{"compound": "Cu2GaGePS3", "space_group": "Cm, #8", "method": "r²SCAN", "volume [Å³/atom]": 18.7}